α-Ga(100) on a B27-TiB(101) substrate / r2SCAN+rVV10 / work of separation 3.58 J m⁻² / shortest nearest-neighbor distance across the interface 2.27 Å / work function of Ga minus that of TiB 1.27 eV
cubic ZrIr3(110) on an orthorhombic P(010) substrate / r2SCAN+rVV10 (remark: this method failed a lab check: work of separation) / work of separation 4.40 J m⁻²
bcc Na(110) on a cubic Fe(110) substrate, fit 2 / r2SCAN+rVV10 / work of separation 1.53 J m⁻² / shortest nearest-neighbor distance across the interface 2.82 Å / work function of Na minus that of Fe -2.16 eV
cubic Co2MnSi(111) on a trigonal La2O2S(0001) substrate / r2SCAN+rVV10 (remark: this method failed a lab check: work of separation) / work of separation 2.27 J m⁻²
F-43m CdTe(100) on Pnma CaSc2O4(001), fit 2 / r2SCAN+rVV10 / work of separation 0.630 J m⁻² / shortest nearest-neighbor distance across the interface 2.29 Å / interface dipole Δ 0.545 eV
monoclinic Ag2SiS3(001) on a cubic SiC2N4(110) substrate, fit 2 / r2SCAN+rVV10 / work of separation 0.153 J m⁻² / shortest nearest-neighbor distance across the interface 2.19 Å / interface dipole Δ 0.491 eV
rock salt-type HfC(110) covered by Cu(111) / r2SCAN+rVV10 / work of separation 3.60 J m⁻² / work of adhesion (limited to the metal's work of cohesion) 3.60 J m⁻² / wetting angle 19.4 deg / interlayer distance at the interface 1.86 Å
monoclinic TaSe3(001) on a ferroelectric orthorhombic ZrO2(110) substrate / r2SCAN+rVV10 (remark: this method failed a lab check: work of separation) / work of separation 0.526 J m⁻²
hexagonal Hf5Si3(10-10) on a body-centered tetragonal In(001) substrate / r2SCAN+rVV10 / work of separation 2.67 J m⁻² / shortest nearest-neighbor distance across the interface 2.67 Å / work function of Hf5Si3 minus that of In -0.335 eV
bcc Na(110) on an α-MoGe2(100) substrate / r2SCAN+rVV10 / work of separation 1.47 J m⁻² / shortest nearest-neighbor distance across the interface 2.88 Å / work function of Na minus that of MoGe2 -1.98 eV
Fm-3m MgO(100) on R-3m Cs2O(0001) / r2SCAN+rVV10 / work of separation 0.245 J m⁻² / shortest nearest-neighbor distance across the interface 3.66 Å / interface dipole Δ 0.222 eV
hexagonal Nb2GaC(0001) on a fcc Cu(111) substrate / r2SCAN+rVV10 / work of separation 4.39 J m⁻² / shortest nearest-neighbor distance across the interface 2.51 Å / work function of Nb2GaC minus that of Cu -0.0353 eV
wurtzite-derived Zn2PN3(100) on a monoclinic TaON(100) substrate / r2SCAN+rVV10 / work of separation 1.48 J m⁻² / shortest nearest-neighbor distance across the interface 1.90 Å / interface dipole Δ -1.95 eV
cubic RbBr(110) on a cubic Si(100) substrate, fit 4 / r2SCAN+rVV10 / work of separation 0.521 J m⁻² / shortest nearest-neighbor distance across the interface 2.48 Å / interface dipole Δ -1.78 eV
β-YF3-type YF3(001) covered by In(101) / r2SCAN+rVV10 (remark: this method failed a lab check: a work of adhesion's change between two substrates) / work of separation 0.420 J m⁻² / work of adhesion (limited to the metal's work of cohesion) 0.415 J m⁻² / wetting angle 101 deg
cubic ErAuSn(110) on a cubic GaP(110) substrate / r2SCAN+rVV10 / work of separation 1.38 J m⁻² / shortest nearest-neighbor distance across the interface 2.58 Å / interface dipole Δ -0.911 eV
tetragonal RbAgO(110) on a tetragonal BaS3(100) substrate / r2SCAN+rVV10 / work of separation 0.271 J m⁻² / shortest nearest-neighbor distance across the interface 3.31 Å / interface dipole Δ -0.785 eV
pyrochlore Ca2Nb2O7(110) on a cubic SrF2(110) substrate / r2SCAN+rVV10 / work of separation 0.598 J m⁻² / shortest nearest-neighbor distance across the interface 2.04 Å
Im-3m Li(110) on P42/mnm IrO2(110), fit 2 / r2SCAN+rVV10 / work of separation 3.65 J m⁻² / shortest nearest-neighbor distance across the interface 1.80 Å / work function of Li minus that of IrO2 -2.71 eV
tetragonal YSi2(001) on a cubic CaS(100) substrate, fit 2 / r2SCAN+rVV10 (remark: this method failed a lab check: work of separation) / work of separation 0.525 J m⁻²
orthorhombic NiSi(001) on a cubic C(100) substrate / r2SCAN+rVV10 (remark: this method failed a lab check: work of separation) / work of separation 3.31 J m⁻²
cubic CsBr(110) on a tetragonal Si3Ge(110) [diamond structure (100)] substrate, fit 2 / r2SCAN+rVV10 / work of separation 0.303 J m⁻² / shortest nearest-neighbor distance across the interface 2.41 Å / interface dipole Δ -0.924 eV
hexagonal Mg(0001) on a rock-salt PaAs(100) substrate / r2SCAN+rVV10 / work of separation 1.22 J m⁻² / shortest nearest-neighbor distance across the interface 2.69 Å / work function of Mg minus that of PaAs 0.572 eV
Sn(100) on Sr-ended SrZrO3(101) (orthorhombic perovskite structure) / r2SCAN+rVV10 (remark: this method failed a lab check: a work of adhesion's change between two substrates) / work of separation 0.640 J m⁻² / work of adhesion (limited to the metal's work of cohesion) 0.636 J m⁻² / wetting angle 85.9 deg
cubic GaSb(110) on a MoSi2-type OsAl2(001) substrate, fit 3 / r2SCAN+rVV10 / work of separation 1.53 J m⁻² / shortest nearest-neighbor distance across the interface 2.49 Å / interface dipole Δ 1.32 eV
β-BeO2H2(001) on a cubic PbTe(110) substrate, fit 3 / r2SCAN+rVV10 / work of separation 0.404 J m⁻² / shortest nearest-neighbor distance across the interface 2.56 Å / interface dipole Δ -0.544 eV
CaFe2O4-type SrIn2O4(100) on a trigonal Er2O2Se(0001) substrate / r2SCAN+rVV10 / work of separation 1.61 J m⁻² / shortest nearest-neighbor distance across the interface 2.04 Å / interface dipole Δ -0.138 eV
scheelite-type CaWO4(001) covered by Ir(111) / r2SCAN+rVV10 (remark: this method failed a lab check: a work of adhesion's change between two substrates) / work of separation 0.660 J m⁻² / work of adhesion (limited to the metal's work of cohesion) 0.655 J m⁻² / wetting angle 141 deg
bilayer TaRuS4 / r2SCAN+rVV10 (remark: this method failed a lab check: work of separation) / work of separation 0.374 J m⁻²
fcc Co(111) on a cubic Rb2SnCl6(111) substrate / r2SCAN+rVV10 (remark: this method failed a lab check: work of separation) / work of separation 0.746 J m⁻²
orthorhombic Sr2PdO3(001) on a cubic Si(110) substrate / r2SCAN+rVV10 / work of separation 1.08 J m⁻² / shortest nearest-neighbor distance across the interface 1.62 Å / interface dipole Δ -2.46 eV
Pm-3m ScAl3(100) on C2/c LaNbO4(010) / r2SCAN+rVV10 (remark: this method failed a lab check: work of separation) / work of separation 1.16 J m⁻²